Simulation summary

Formula & System & Functional & Remark & Relaxation volume (charge state -2, electron reservoir at the VBM) [Å3] & ΔV$_{rel}$ (q = -2, E$_F$ = E$_C$) [Å3] & Sensitivity of the defect formation energy to biaxial tensile strain in the (001) plane, charge state -2, electron chemical potential at the VBM [meV/%] & Strain coefficient of the formation energy for uniaxial stress along [100], tension positive, charge state q = -2, E$_F$ = VBM [meV/%] \\
\hline
β-gallia & K$_\text{Ga}$, most favourable atomic arrangement for each defect charge & DD-r2SCAN & not checked against measurements & 17.6 & 3.3 & -359 & -64 \\